1. CdI2-type VTe2: LDA (remark: doubtful: it includes the strain energy of another functional's geometry) enthalpy of formation -0.27 eV atom⁻¹